Compound; Space group; Case; Method; Remark; Transition level above valence band (0/-1) [eV]; Transition level below conduction band (0/-1) [eV]
wurtzite GaN; P63mc; Li on Ga's site next to interstitial H, net spin 1 μB at charge 0 and 0 μB at charge -1; DFT-r2SCAN; this method missed its lab check; 0.21; 2.15